First-principles data

rhombohedral AlF3, tungsten replacing aluminum by r²SCAN with HSE06 band edges (remark: spin-orbit coupling matters here, and is left out; less sure for a partly filled d or f shell; a charge may not be stable; the host's gap may be too narrow) => transition level above valence band (0/-1) 9.75 eV, transition level below conduction band (0/-1) 0.77 eV